AgLaOTe (P4/nmm)
functional: r²SCAN+rVV10
formation enthalpy: -2.13 eV/atom